First-principles data

Compound; Space group; Case; Functional; Remark; Result
W2B3; Imm2; neutral W vacancy (10-fold site), 25-atom cell; HSE06 hybrid DFT; -; density of states within about 0.4 eV of the Fermi level 0.182 states/eV per atom
B2 ruthenium aluminide; Pm-3m, No. 221; Cr(Al), 1 out of 16; r²SCAN+SOC; -; density of states within about 0.4 eV of the Fermi level 0.696 states/eV per atom
rhombohedral CuNi2IrSc4; R-3m, No. 166; -; HSE06 hybrid DFT; -; density of states within about 0.4 eV of the Fermi level 0.436 states/eV per atom
monoclinic TiSc5As6; C2/m, No. 12; neutral V(Sc) (site 2 of 3), supercell of 36 atoms; HSE06 hybrid DFT; -; density of states within about 0.4 eV of the Fermi level 0.140 states/eV per atom
B11 AuTi; P4/nmm, No. 129; -; r2SCAN meta-GGA; -; density of states within about 0.4 eV of the Fermi level 0.532 states/eV per atom
monoclinic Zn8VHf3; Cm, No. 8; Ga(Zn) (site 2 of 4), 1 out of 24; r2SCAN meta-GGA; -; "density of states within about 0.4 eV of the Fermi level 0.467 states/eV per atom; spin polarisation near the Fermi level -8.91 %; net spin moment of the cell 4.115 μB; largest spin moment on one atom 2.618 μB"
hexagonal PdNbGe; P-62m, No. 189; -; r²SCAN+SOC; -; density of states within about 0.4 eV of the Fermi level 0.692 states/eV per atom
Ti4CoBi2; I4/mcm; -; DFT-LDA; -; density of states within about 0.4 eV of the Fermi level 1.005 states/eV per atom
cubic Bi2Na; Fd-3m, No. 227; -; PBEsol+D3; doubtful; density of states within about 0.4 eV of the Fermi level 0.303 states/eV per atom
trigonal SnPdLu; P31m, No. 157; neutral V(Sn), supercell of 27 atoms; DFT (PBEsol); -; density of states within about 0.4 eV of the Fermi level 0.429 states/eV per atom
triclinic V2Hf3Se10; P-1, No. 2; -; r²SCAN+rVV10; -; "density of states within about 0.4 eV of the Fermi level 0.400 states/eV per atom; spin polarisation near the Fermi level 64.22 %; largest spin moment on one atom 1.535 μB"
orthorhombic In8CoY2; Cmmm, No. 65; Hf(Y), 1 out of 6; HSE06 hybrid DFT; -; density of states within about 0.4 eV of the Fermi level 0.329 states/eV per atom
tetragonal Au5MgAs; P4/mmm, No. 123; neutral V(As), supercell of 28 atoms; DFT (PBEsol); doubtful; density of states within about 0.4 eV of the Fermi level 0.328 states/eV per atom
trigonal ZrY4Si3; P-31m, No. 162; -; HSE06 hybrid DFT; -; density of states within about 0.4 eV of the Fermi level 0.486 states/eV per atom
monoclinic Pd2Sc3Ge4; C2/m, No. 12; neutral V(Sc) (13-fold site), supercell of 27 atoms; r2SCAN meta-GGA; -; density of states within about 0.4 eV of the Fermi level 0.444 states/eV per atom
hexagonal CuNbMg14; P-6m2, No. 187; neutral V(Mg) (next to 2 Cu and 10 Mg), supercell of 48 atoms; r2SCAN meta-GGA; -; density of states within about 0.4 eV of the Fermi level 0.411 states/eV per atom
tetragonal CdBa2; I4/mmm, No. 139; -; rev-vdW-DF2; -; density of states within about 0.4 eV of the Fermi level 0.982 states/eV per atom
Cd4SnS5; I4/mmm; neutral Cd vacancy (site 2 of 2), 50-atom cell; r²SCAN+D3(BJ)-ATM; -; density of states within about 0.4 eV of the Fermi level 0.110 states/eV per atom
TiNiGe; P4/nmm; Hf substituting for Ti, 1 in 8; r2SCAN meta-GGA; -; density of states within about 0.4 eV of the Fermi level 0.530 states/eV per atom
triclinic Zr4Hf3CN6; P1, No. 1; -; HSE06 hybrid DFT; -; density of states within about 0.4 eV of the Fermi level 0.248 states/eV per atom
tetragonal AlGaTi; I41/amd, No. 141; Nb(Ti), 1 out of 8; HSE06 hybrid DFT; -; density of states within about 0.4 eV of the Fermi level 0.347 states/eV per atom
monoclinic Ga3B5N4As4; Cm, No. 8; neutral V(N) (site 1 of 4), supercell of 32 atoms; r2SCAN meta-GGA; -; density of states within about 0.4 eV of the Fermi level 0.092 states/eV per atom
Sn4Te5; P-3m1; -; r2SCAN meta-GGA; -; density of states within about 0.4 eV of the Fermi level 0.452 states/eV per atom
Hf3WAl8; R3m; -; DFT (PBEsol); -; density of states within about 0.4 eV of the Fermi level 0.485 states/eV per atom